DFT results

Crystal; Space group; Case; Theory; Remark; Result; experimental value
tetragonal CsCl2 (cesium chloride); I4/mmm, no. 139; neutral hydrogen interstitial (H(i)), simulation box of 30 atoms; B1WC; -; "calculated widest gap near the Fermi level 3.477 eV; calculated gap between filled and empty levels 3.477 eV; net spin moment of the cell 1 μB"; -
rhombohedral potassium niobate; -; magnesium on the niobium site (MgNb), 25% Mg-doped; RS-DDH; -; "calculated widest gap near the Fermi level 2.432 eV; calculated gap between filled and empty levels 1.268 eV; net spin moment of the cell 3 μB; largest spin moment on one atom 0.766 μB"; -
orthorhombic Y-Pt-Pd compound YPt5Pd2; Pbam, no. 55; copper on the palladium site (CuPd), site fraction 1/8; HISS; -; density of states within about 0.4 eV of the Fermi level 0.515 states/eV per atom; -
monoclinic ordered In0.25Al0.75As0.25Sb0.75; Pm, no. 6; neutral arsenic-on-antimony antisite defect (AsSb) (next to 4 Al), 32-atom cell, chemical potentials of the pure elements; HSE06 hybrid DFT; doubtful: it includes the strain energy of another functional's geometry; formation energy -0.34 eV; -
monoclinic Pt-Sn compound Pt7Sn3; C2/m, no. 12; -; rMS-RPBEl; -; calculated band gap 0.00 eV; -
orthorhombic LaYNi2Ge4 (lanthanum yttrium nickel germanide); Amm2, no. 38; -; r2SCAN meta-GGA; -; formation energy -0.78 eV per atom; -
tetragonal Y-Ag-Sn compound Y2Ag2Sn; P4/mbm, no. 127; -; MS0; doubtful: it includes the strain energy of another functional's geometry; formation energy -0.58 eV per atom; -
tetragonal sodium alanate (NaAlH4); I41/a, no. 88; (1 0 1) facet, film 13.5 angstroms in thickness; HSE06 hybrid DFT; -; electron affinity 0.88 eV; -
trigonal ordered Ga0.5Al0.5Te0.375Se0.125S0.5; P3m1, no. 156; -; DFT-LDA; doubtful: it includes the strain energy of another functional's geometry; energy of mixing from GaAlTeS and GaAlSeS in the P3m1 structure 1.721 meV/atom; -
tetragonal Nb-Ni-Al compound NbNi2Al5; I4/mmm, no. 139; (1 0 0) facet, film 5.9 angstroms in thickness; r²SCAN+rVV10; doubtful: it includes the strain energy of another functional's geometry; surface energy 2.09 J/m²; -
monoclinic ordered Hf0.6Ti0.4S2; C2/m, no. 12; two-dimensional structure, 2-layer slab; HISS; -; electron affinity 5.41 eV; -
orthorhombic Co6Al5Ge (cobalt aluminum germanide); Cmmm, no. 65; -; HISS; -; "density of states within about 0.4 eV of the Fermi level 0.314 states/eV per atom; spin polarisation near the Fermi level -16.05 %; largest spin moment on one atom 0.994 μB"; -
hexagonal Ti-Pt-Al compound TiPtAl; P63/mmc, no. 194; germanium on the aluminum site (GeAl), site fraction 1/12; r²SCAN+SOC; -; density of states within about 0.4 eV of the Fermi level 0.686 states/eV per atom; -
hexagonal zinc telluride (ZnTe); P63mc, no. 186; (10-10) facet, film 3.7 angstroms in thickness; HSE06@PBE; -; calculated smallest direct gap 2.756 eV; bulk ZnTe (F-43m): band gap = 2.26 eV (bulk)
trigonal Nb-V-Mo compound Nb4V2Mo3; P-3m1, no. 164; (10-10) facet, film 3.9 angstroms in thickness; r2SCAN meta-GGA; -; work function 4.09 eV; -
hexagonal SrPdP (strontium palladium phosphide); P63/mmc, no. 194; -; r2SCAN meta-GGA; -; volume 22.0 Å³ per atom; -